First-principles data

a-InGaZnO (In:Ga:Zn = 2:1:1), O atom (bonded to 2 In and 1 Ga; 3.13 Å from the defect) at an O vacancy (charge 0; the missing O was bonded to 1 In, 1 Ga and 1 Zn; nearest metals Ga at 1.5 Å, In at 1.7 Å, Zn at 2.0 Å, Ga at 3.1 Å and Zn at 3.5 Å); HSE06 on r2SCAN geometries (remark: such values missed their lab check; a learned potential made the glass); quadrupole coupling C_Q of ¹⁷O 4.75 MHz